Calculated properties

orthorhombic BaAu₅Ga₃ (space group Cmcm) was studied in r²SCAN, where its absorption cross section per particle volume (C_abs/V) for a small sphere immersed in water, 400 to 700 nm equals 21 μm²/μm³ and its absorption cross section per particle volume (C_abs/V) for a small sphere immersed in water, 700 to 1350 nm equals 3.9 μm²/μm³.
orthorhombic NaBaAs₂ (space group Pnma) was studied in r2SCAN+rVV10, where its absorption cross section per particle volume (C_abs/V) for a small sphere immersed in water, 400 to 700 nm equals 10 μm²/μm³ and its absorption cross section per particle volume (C_abs/V) for a small sphere immersed in water, 700 to 1350 nm equals 5.9 μm²/μm³.
BaCu12Si6 (space group R-3m) was studied in r²SCAN, where its absorption cross section per particle volume (C_abs/V) for a small sphere immersed in water, 400 to 700 nm equals 17 μm²/μm³ and its absorption cross section per particle volume (C_abs/V) for a small sphere immersed in water, 700 to 1350 nm equals 6.2 μm²/μm³.
rhombohedral La₄YSc₃Se₈ (space group R-3m) was studied in r²SCAN, where its absorption cross section per particle volume (C_abs/V) for a small sphere immersed in water, 400 to 700 nm equals 35 μm²/μm³ and its absorption cross section per particle volume (C_abs/V) for a small sphere immersed in water, 700 to 1350 nm equals 15 μm²/μm³.